Relaxed structures from a DFT study of HCOO adsorbed on Rh(111) precovered with 1.3 hfac per nm²

They can include metastable forms and reference structures, such as a clean host or a free molecule. Learned potentials proposed many of the starting structures, and made any amorphous part.

A slab (C11F12H3O6Rh100), relaxed in rev-vdW-DF2 with the first 50 atoms held:
132
Lattice="13.4753 0 0 -6.7377 11.67 0 0 0 25" pbc="T T F"
Rh 0 1.556 6
Rh 2.695 1.556 6
Rh 5.39 1.556 6
Rh 8.085 1.556 6
Rh 10.78 1.556 6
Rh -1.347 3.89 6
Rh 1.348 3.89 6
Rh 4.043 3.89 6
Rh 6.738 3.89 6
Rh 9.433 3.89 6
Rh -2.695 6.224 6
Rh 0 6.224 6
Rh 2.695 6.224 6
Rh 5.39 6.224 6
Rh 8.085 6.224 6
Rh -4.043 8.558 6
Rh -1.347 8.558 6
Rh 1.348 8.558 6
Rh 4.043 8.558 6
Rh 6.738 8.558 6
Rh -5.39 10.892 6
Rh -2.695 10.892 6
Rh 0 10.892 6
Rh 2.695 10.892 6
Rh 5.39 10.892 6
Rh 1.348 0.778 8.2
Rh 4.043 0.778 8.2
Rh 6.738 0.778 8.2
Rh 9.433 0.778 8.2
Rh 12.128 0.778 8.2
Rh 0 3.112 8.2
Rh 2.695 3.112 8.2
Rh 5.39 3.112 8.2
Rh 8.085 3.112 8.2
Rh 10.78 3.112 8.2
Rh -1.347 5.446 8.2
Rh 1.348 5.446 8.2
Rh 4.043 5.446 8.2
Rh 6.738 5.446 8.2
Rh 9.433 5.446 8.2
Rh -2.695 7.78 8.2
Rh 0 7.78 8.2
Rh 2.695 7.78 8.2
Rh 5.39 7.78 8.2
Rh 8.085 7.78 8.2
Rh -4.043 10.114 8.2
Rh -1.347 10.114 8.2
Rh 1.348 10.114 8.2
Rh 4.043 10.114 8.2
Rh 6.738 10.114 8.2
Rh 5.39 0.008 10.339
Rh -1.354 6.996 10.346
Rh 2.694 9.337 10.347
Rh 2.685 0.005 10.358
Rh 8.084 0.005 10.358
Rh 10.786 0.01 10.368
Rh 1.322 2.319 10.37
Rh 4.039 2.337 10.352
Rh 6.728 2.318 10.424
Rh 9.427 2.346 10.403
Rh 12.121 2.317 10.412
Rh -0.011 4.659 10.355
Rh 2.691 4.661 10.351
Rh 5.399 4.664 10.358
Rh 8.085 4.669 10.375
Rh 10.761 4.654 10.368
Rh -4.043 7.008 10.363
Rh 1.344 6.997 10.352
Rh 4.055 6.997 10.351
Rh 6.771 6.99 10.394
Rh -5.378 9.349 10.425
Rh -0.027 9.318 10.392
Rh 5.407 9.331 10.357
Rh -2.7 9.355 10.377
Rh -6.73 11.665 10.371
Rh 2.692 1.617 12.547
Rh -1.329 3.915 12.518
Rh 1.355 3.911 12.52
Rh 4.039 3.928 12.517
Rh 6.697 3.891 12.525
Rh -2.644 6.21 12.549
Rh 0.033 6.222 12.518
Rh 2.704 6.228 12.521
Rh 5.384 6.235 12.532
Rh 1.35 8.541 12.52
Rh 4.036 8.539 12.516
Rh -4.031 8.628 12.542
Rh 6.731 8.552 12.53
Rh 2.696 10.842 12.497
Rh -2.633 10.909 12.514
Rh 0.036 10.87 12.507
Rh 5.367 10.853 12.511
Rh 5.377 1.542 12.593
Rh 8.08 1.529 12.583
Rh 10.772 1.542 12.582
Rh 0.002 1.57 12.584
Rh 9.439 3.916 12.563
Rh -1.351 8.552 12.594
Rh -5.391 10.913 12.742
Rh 8.101 6.24 12.76
O 4.415 0.457 14.244
O -2.768 8.304 14.253
C 3.126 0.952 14.46
C -2.971 6.938 14.464
O 0.075 1.124 14.558
O 8.272 1.4 14.642
O 10.547 1.527 14.643
O 9.164 4.212 14.555
C 9.049 6.651 14.667
C -4.583 11.498 14.657
C 8.492 5.333 14.755
C -6.006 11.665 14.755
H -4.156 10.611 15.142
C 9.409 1.487 15.197
H 8.492 7.452 15.166
F 6.549 4.061 15.306
F 5.41 10.566 15.308
F 4.144 2.914 15.388
F -0.757 6.891 15.387
C 3.158 2.005 15.583
C -2.026 6.449 15.578
F 2 2.68 15.708
F -1.979 5.108 15.686
C 7.286 5.136 15.681
F 6.464 6.21 15.727
F 7.254 9.462 15.727
C 6.707 10.706 15.681
H 9.408 1.513 16.302
F 3.407 1.396 16.772
F -2.44 6.941 16.776
F 7.721 4.899 16.941
F 6.711 11.194 16.94

A slab (C11F12H3O6Rh100), relaxed in rev-vdW-DF2 with the first 50 atoms held:
132
Lattice="13.4753 0 0 -6.7377 11.67 0 0 0 25" pbc="T T F"
Rh 0 1.556 6
Rh 2.695 1.556 6
Rh 5.39 1.556 6
Rh 8.085 1.556 6
Rh 10.78 1.556 6
Rh -1.347 3.89 6
Rh 1.348 3.89 6
Rh 4.043 3.89 6
Rh 6.738 3.89 6
Rh 9.433 3.89 6
Rh -2.695 6.224 6
Rh 0 6.224 6
Rh 2.695 6.224 6
Rh 5.39 6.224 6
Rh 8.085 6.224 6
Rh -4.043 8.558 6
Rh -1.347 8.558 6
Rh 1.348 8.558 6
Rh 4.043 8.558 6
Rh 6.738 8.558 6
Rh -5.39 10.892 6
Rh -2.695 10.892 6
Rh 0 10.892 6
Rh 2.695 10.892 6
Rh 5.39 10.892 6
Rh 1.348 0.778 8.2
Rh 4.043 0.778 8.2
Rh 6.738 0.778 8.2
Rh 9.433 0.778 8.2
Rh 12.128 0.778 8.2
Rh 0 3.112 8.2
Rh 2.695 3.112 8.2
Rh 5.39 3.112 8.2
Rh 8.085 3.112 8.2
Rh 10.78 3.112 8.2
Rh -1.347 5.446 8.2
Rh 1.348 5.446 8.2
Rh 4.043 5.446 8.2
Rh 6.738 5.446 8.2
Rh 9.433 5.446 8.2
Rh -2.695 7.78 8.2
Rh 0 7.78 8.2
Rh 2.695 7.78 8.2
Rh 5.39 7.78 8.2
Rh 8.085 7.78 8.2
Rh -4.043 10.114 8.2
Rh -1.347 10.114 8.2
Rh 1.348 10.114 8.2
Rh 4.043 10.114 8.2
Rh 6.738 10.114 8.2
Rh 4.048 2.329 10.345
Rh 2.69 4.669 10.349
Rh 5.395 4.668 10.347
Rh 1.345 7 10.349
Rh -0.006 9.332 10.344
Rh 8.082 0.001 10.372
Rh -1.345 2.34 10.38
Rh 1.364 2.319 10.386
Rh 6.724 2.313 10.421
Rh 9.423 2.333 10.368
Rh -2.694 4.672 10.37
Rh -0.018 4.656 10.366
Rh 8.091 4.671 10.351
Rh -4.018 6.999 10.423
Rh -1.35 6.995 10.361
Rh 4.038 7.011 10.352
Rh 6.751 7.01 10.355
Rh -5.379 9.337 10.376
Rh -2.703 9.31 10.399
Rh 2.665 9.338 10.417
Rh 5.388 9.34 10.354
Rh -6.715 11.654 10.389
Rh -4.043 11.659 10.36
Rh -1.351 11.662 10.351
Rh 4.039 11.665 10.369
Rh 0.01 1.557 12.519
Rh 10.802 1.563 12.501
Rh 1.357 3.912 12.515
Rh 4.05 3.949 12.508
Rh 6.729 3.92 12.52
Rh 9.408 3.895 12.514
Rh 0.044 6.206 12.547
Rh 2.72 6.23 12.514
Rh 5.396 6.238 12.52
Rh 8.063 6.219 12.526
Rh -1.334 8.623 12.536
Rh 4.034 8.557 12.518
Rh 6.702 8.551 12.517
Rh 0 10.921 12.496
Rh 5.393 10.898 12.522
Rh 2.697 1.644 12.55
Rh 5.354 1.583 12.591
Rh 8.077 1.569 12.592
Rh -1.338 3.884 12.584
Rh -4.044 8.564 12.575
Rh 1.322 8.559 12.593
Rh -2.676 10.898 12.551
Rh 2.708 10.902 12.595
Rh -2.676 6.216 12.743
Rh -5.387 10.911 12.758
O 3.929 1.298 14.25
O -0.092 8.285 14.246
C -0.3 6.923 14.465
C -3.016 11.602 14.474
O -1.655 4.178 14.568
O -4.362 8.865 14.561
O 8.257 1.411 14.659
C -1.757 6.628 14.662
O 2.635 11.095 14.668
C -4.472 11.31 14.675
C -2.315 5.309 14.757
C -5.032 9.99 14.753
H -2.331 7.436 15.133
H 1.705 0.442 15.172
C 8.816 0.422 15.218
F 9.212 4.035 15.309
F 6.497 8.707 15.31
F -0.778 11.381 15.324
F 1.916 6.874 15.383
C 0.645 6.437 15.58
C -2.087 11.142 15.61
F 0.688 5.096 15.694
C 9.939 5.125 15.671
F 9.109 6.189 15.68
C 7.223 9.799 15.667
F 6.389 10.865 15.675
F -2.208 9.834 15.899
H 8.823 0.43 16.324
F 4.367 0.165 16.743
F 0.236 6.936 16.775
F 10.359 4.918 16.941
F 7.643 9.599 16.937

A slab (C11F12H3O6Rh100), relaxed in rev-vdW-DF2 with the first 50 atoms held:
132
Lattice="13.4753 0 0 -6.7377 11.67 0 0 0 25" pbc="T T F"
Rh 0 1.556 6
Rh 2.695 1.556 6
Rh 5.39 1.556 6
Rh 8.085 1.556 6
Rh 10.78 1.556 6
Rh -1.347 3.89 6
Rh 1.348 3.89 6
Rh 4.043 3.89 6
Rh 6.738 3.89 6
Rh 9.433 3.89 6
Rh -2.695 6.224 6
Rh 0 6.224 6
Rh 2.695 6.224 6
Rh 5.39 6.224 6
Rh 8.085 6.224 6
Rh -4.043 8.558 6
Rh -1.347 8.558 6
Rh 1.348 8.558 6
Rh 4.043 8.558 6
Rh 6.738 8.558 6
Rh -5.39 10.892 6
Rh -2.695 10.892 6
Rh 0 10.892 6
Rh 2.695 10.892 6
Rh 5.39 10.892 6
Rh 1.348 0.778 8.2
Rh 4.043 0.778 8.2
Rh 6.738 0.778 8.2
Rh 9.433 0.778 8.2
Rh 12.128 0.778 8.2
Rh 0 3.112 8.2
Rh 2.695 3.112 8.2
Rh 5.39 3.112 8.2
Rh 8.085 3.112 8.2
Rh 10.78 3.112 8.2
Rh -1.347 5.446 8.2
Rh 1.348 5.446 8.2
Rh 4.043 5.446 8.2
Rh 6.738 5.446 8.2
Rh 9.433 5.446 8.2
Rh -2.695 7.78 8.2
Rh 0 7.78 8.2
Rh 2.695 7.78 8.2
Rh 5.39 7.78 8.2
Rh 8.085 7.78 8.2
Rh -4.043 10.114 8.2
Rh -1.347 10.114 8.2
Rh 1.348 10.114 8.2
Rh 4.043 10.114 8.2
Rh 6.738 10.114 8.2
Rh 1.35 2.331 10.339
Rh -0.004 4.669 10.345
Rh -1.349 6.997 10.349
Rh -2.702 9.33 10.345
Rh 5.385 0.004 10.352
Rh 8.093 0.001 10.352
Rh -1.334 2.317 10.386
Rh 4.014 2.336 10.416
Rh 6.735 2.338 10.352
Rh 9.441 2.343 10.384
Rh 2.699 4.674 10.364
Rh 5.384 4.666 10.373
Rh 8.084 4.673 10.37
Rh 10.761 4.657 10.365
Rh 1.358 7 10.376
Rh 4.047 7.005 10.376
Rh 6.757 6.995 10.42
Rh 9.428 6.996 10.362
Rh -0.028 9.32 10.394
Rh 2.697 9.335 10.354
Rh 5.401 9.334 10.377
Rh 8.079 9.309 10.398
Rh -4.046 11.666 10.352
Rh 4.067 11.652 10.392
Rh 6.739 11.657 10.36
Rh 8.076 1.541 12.521
Rh -0.003 1.638 12.548
Rh 5.392 1.558 12.519
Rh 10.784 1.553 12.52
Rh -1.347 3.91 12.514
Rh 1.321 3.93 12.489
Rh 6.722 3.874 12.515
Rh -2.651 6.211 12.546
Rh 0.01 6.233 12.509
Rh 5.401 6.232 12.513
Rh -4.021 8.629 12.536
Rh 1.329 8.577 12.517
Rh 4.012 8.572 12.519
Rh -5.362 10.898 12.549
Rh -2.663 10.939 12.507
Rh 0.011 10.914 12.526
Rh 2.682 10.902 12.526
Rh 2.662 1.572 12.585
Rh 4.034 3.903 12.592
Rh 9.44 3.878 12.579
Rh 2.695 6.245 12.592
Rh -1.366 8.577 12.6
Rh 6.746 8.566 12.576
Rh 8.112 6.214 12.75
Rh 5.401 10.911 12.765
O 1.249 1.309 14.242
O -2.784 8.29 14.245
C -2.986 6.927 14.465
C -5.686 11.613 14.471
O 9.181 4.181 14.566
O 6.442 8.867 14.566
O 3.844 4.055 14.661
O 2.76 6.059 14.666
C 9.034 6.624 14.666
C 6.335 11.314 14.678
C 8.496 5.296 14.757
C 5.775 9.995 14.759
H 8.454 7.425 15.143
H 12.511 0.445 15.176
C 3.288 5.048 15.217
F 3.818 8.729 15.305
F -3.443 11.44 15.322
F 6.639 3.927 15.363
F -0.762 6.886 15.367
F 6.379 6.088 15.621
C -2.032 6.448 15.575
C -4.745 11.166 15.603
F -1.981 5.107 15.695
C 7.283 5.079 15.673
C 4.559 9.805 15.677
F 3.738 10.881 15.707
F -4.837 9.851 15.878
H 3.26 5.031 16.323
F 1.687 0.17 16.742
F -2.432 6.95 16.772
F 4.982 9.578 16.941
F 7.699 4.974 16.956

A slab (C11F12H3O6Rh100), relaxed in rev-vdW-DF2 with the first 50 atoms held:
132
Lattice="13.4753 0 0 -6.7377 11.67 0 0 0 25" pbc="T T F"
Rh 0 1.556 6
Rh 2.695 1.556 6
Rh 5.39 1.556 6
Rh 8.085 1.556 6
Rh 10.78 1.556 6
Rh -1.347 3.89 6
Rh 1.348 3.89 6
Rh 4.043 3.89 6
Rh 6.738 3.89 6
Rh 9.433 3.89 6
Rh -2.695 6.224 6
Rh 0 6.224 6
Rh 2.695 6.224 6
Rh 5.39 6.224 6
Rh 8.085 6.224 6
Rh -4.043 8.558 6
Rh -1.347 8.558 6
Rh 1.348 8.558 6
Rh 4.043 8.558 6
Rh 6.738 8.558 6
Rh -5.39 10.892 6
Rh -2.695 10.892 6
Rh 0 10.892 6
Rh 2.695 10.892 6
Rh 5.39 10.892 6
Rh 1.348 0.778 8.2
Rh 4.043 0.778 8.2
Rh 6.738 0.778 8.2
Rh 9.433 0.778 8.2
Rh 12.128 0.778 8.2
Rh 0 3.112 8.2
Rh 2.695 3.112 8.2
Rh 5.39 3.112 8.2
Rh 8.085 3.112 8.2
Rh 10.78 3.112 8.2
Rh -1.347 5.446 8.2
Rh 1.348 5.446 8.2
Rh 4.043 5.446 8.2
Rh 6.738 5.446 8.2
Rh 9.433 5.446 8.2
Rh -2.695 7.78 8.2
Rh 0 7.78 8.2
Rh 2.695 7.78 8.2
Rh 5.39 7.78 8.2
Rh 8.085 7.78 8.2
Rh -4.043 10.114 8.2
Rh -1.347 10.114 8.2
Rh 1.348 10.114 8.2
Rh 4.043 10.114 8.2
Rh 6.738 10.114 8.2
Rh -0.004 4.667 10.347
Rh 2.698 4.663 10.348
Rh 8.096 4.66 10.346
Rh 4.042 7.01 10.349
Rh -1.349 11.667 10.346
Rh 2.694 0.005 10.372
Rh 8.094 0.003 10.357
Rh 10.775 0.004 10.372
Rh 13.47 0.003 10.374
Rh 1.347 2.329 10.37
Rh 4.055 2.31 10.417
Rh 6.743 2.331 10.351
Rh 12.125 2.319 10.408
Rh 9.456 2.351 10.409
Rh -2.69 4.668 10.352
Rh 5.392 4.659 10.353
Rh -4.036 7.006 10.362
Rh -1.346 7.027 10.366
Rh 1.347 7.017 10.353
Rh 6.761 6.99 10.383
Rh -5.364 9.327 10.389
Rh -2.7 9.333 10.372
Rh -0.007 9.35 10.409
Rh 5.399 9.335 10.359
Rh 2.694 9.369 10.393
Rh 8.069 1.591 12.548
Rh -1.325 3.9 12.514
Rh 1.351 3.931 12.501
Rh 4.036 3.901 12.52
Rh 6.685 3.886 12.507
Rh -2.661 6.197 12.544
Rh 0.012 6.213 12.518
Rh 2.696 6.223 12.524
Rh 5.355 6.226 12.521
Rh 1.356 8.545 12.524
Rh 4.037 8.539 12.525
Rh 6.727 8.535 12.519
Rh -5.409 10.859 12.511
Rh -2.746 10.887 12.508
Rh -0.061 10.861 12.532
Rh 5.396 10.855 12.514
Rh 5.388 1.524 12.591
Rh 0.004 1.554 12.587
Rh 2.678 1.567 12.588
Rh 10.768 1.57 12.581
Rh 9.406 3.917 12.585
Rh 8.01 6.182 12.55
Rh -1.345 8.532 12.58
Rh 2.676 10.892 12.749
Rh -4.052 8.521 12.765
O 6.336 0.438 14.235
O 8.943 5.268 14.243
C 7.617 0.941 14.467
C -3.444 6.114 14.462
O 10.666 1.134 14.553
O -1.745 8.664 14.566
O 0.192 1.578 14.657
O 2.467 1.676 14.658
C -3.911 7.521 14.68
C 1.859 11.494 14.667
C -3.05 8.664 14.77
C 3.283 11.667 14.75
C 1.328 1.635 15.213
H 8.592 7.601 15.181
H 1.439 10.609 15.161
F 6.631 2.956 15.33
F -2.246 4.216 15.314
F 5.356 10.589 15.292
F -2.88 10.964 15.375
C 7.549 1.986 15.595
C -2.546 5.517 15.56
F -1.383 6.182 15.708
F 3.524 9.461 15.704
C -3.493 9.805 15.698
F -4.835 10.022 15.68
C 4.055 10.707 15.669
F 8.726 2.585 15.83
H 1.327 1.65 16.319
F 7.157 1.382 16.748
F -3.192 5.556 16.754
F 4.05 11.189 16.931
F -3.153 9.508 16.973
